Simulation summary

Q: What does HSE06 ΔSCF on r2SCAN+rVV10 geometries give for an O atom (in CHO2; bonded to C, and to 2 Hf of the surface) of reacted HCOOH (split into CHO2 (on Hf) and H (on N)) on amine-functionalized monoclinic HfO2(001) bearing 3.8 bridging NH2 and 3.8 bridging OH groups per square nanometer (coverage 0.95 per nm²) (remark: its lab check passed, but had no case like this; the surface is metastable, as it has a lower form; other products may be lower)?
A: The O 1s core-level binding energy (CLBE, from the surface's pre-adsorption vacuum level, aligned to one measured peak) is 537.13 eV and the O 1s relative binding energy (substrate line set to zero) is 2.44 eV.

Task: estimate the PBEsol ΔSCF on r2SCAN+rVV10 geometries result for an O atom (in C6H16O4V; bonded to C and V; accepting an H bond from O; one of 2 alike) of the adsorbed product of the step O-VO(OiPr)2* + H2O → O-V(OH)2(OiPr)2* (earlier: VO(OiPr)3 binds at O-H and loses OiPr as iPrOH) on silanol-terminated SiO2 (α-cristobalite, (101) face) with 4.9 single ≡Si–OH sites per nm² (coverage 0.61 per nm²) (remark: its lab check passed, but had no case like this; the product may have lower forms).
Answer: O 1s core-level binding energy (CLBE, from the surface's pre-adsorption vacuum level, aligned to one measured peak) 537.44 eV and O 1s relative binding energy (substrate line set to zero) -0.50 eV

Q: What does PBEsol ΔSCF on r2SCAN+rVV10 geometries give for an O atom (bonded to H and C, and to Ti of the surface; donating an H bond to F) of intact adsorbed acetylacetone (enol) on fluorinated anatase TiO2(101), with 5.2 terminal F and 5.2 bridging F per nm² (coverage 0.86 per nm²) (remark: its lab check passed, but had no case like this; a bond of the surface opens)?
A: The O 1s core-level binding energy (CLBE, from the surface's pre-adsorption vacuum level, aligned to one measured peak) is 540.42 eV and the O 1s relative binding energy (substrate line set to zero) is 3.16 eV.

Q: What does r2SCAN ΔSCF on r2SCAN+rVV10 geometries give for an O atom (bonded to H and C, and to Al of the surface; donating an H bond to O) of intact adsorbed EtOH on bare α-Al2O3 (1-102) substrate (coverage 0.82 per nm²)?
A: The O 1s core-level binding energy (CLBE, from the surface's pre-adsorption vacuum level, aligned to one measured peak) is 538.63 eV, the O 1s relative binding energy (substrate line set to zero) is 2.62 eV, the O 1s initial-state shift vs. the substrate line is 1.94 eV and the final-state (screening) contribution to the O 1s binding energy shift from the substrate line is 0.68 eV.

Task: estimate the r2SCAN ΔSCF on r2SCAN+rVV10 geometries result for an O atom (bonded to O and 2 Zn of the surface) of adsorbed atomic O on (0001) face of wurtzite-structure ZnO after hydroxylation, carrying 5.6 OH bridges per nm² (coverage 0.92 per nm²) (remark: the slab has an unscreened polarization field; the slab's own field lowers the top's lines by roughly 0.2 eV against the substrate's; a bond of the surface opens; less sure, as electrons probably drifted into a level that the hole pulls down).
Answer: O 1s core-level binding energy (CLBE, from the surface's pre-adsorption vacuum level, aligned to one measured peak) 534.74 eV and O 1s relative binding energy (substrate line set to zero) 1.47 eV

Task: estimate the HSE06 ΔSCF on r2SCAN+rVV10 geometries result for a surface O atom (bonded to 3 Zr, and to Hf of the adsorbate; 0.8 Å below the adsorbate-free surface's top heavy atom) beside intact adsorbed HfCp(NMe2)3 on hydroxylated monoclinic ZrO2(-111) surface (4.5 bridging OH/nm²) (coverage 0.75 per nm²) (remark: its lab check passed, but had no case like this; partly dissociated, with a bond stretched by over 18%; at best metastable, as a reacted form is lower; a bond of the surface opens).
Answer: O 1s core-level binding energy (CLBE, from the surface's pre-adsorption vacuum level, aligned to one measured peak) 534.44 eV and O 1s relative binding energy (substrate line set to zero) -0.19 eV